We ran DFT (r2SCAN) on Cu2CdSiSe4 in Pmn21 and found that its centre of the most intense infrared absorption band is 384 cm^-1, its intensity of the strongest IR band is 342 km/mol, its combined IR intensity of all vibrational modes is 1370 km/mol and its maximum polar-mode LO frequency ωLO is 423 cm^-1.